Calculated properties

formula; system; theory; remark; mean length of the bonds involved in the stretch [Å]; k∥ (Cartesian, interatomic, along the bond) [eV/Å²]
amorphous SiO2 surface with 4.1 OH groups per nm²; band of the O-H stretch of OH bonded to Hf (one mode per cell) at the reacting site after the step (O)2Hf(NEtMe)2* + H2O → (O)2Hf(NEtMe)(OH)* + HNEtMe (earlier: Hf(NEtMe)4 binds at O-H and loses NEtMe as HNEtMe, then the grafted group loses NEtMe as HNEtMe to another O-H), 1.5 nm² supercell; r2SCAN+rVV10; "one small patch, and a learned potential made the glass; the product may have lower forms"; 0.955; 52.7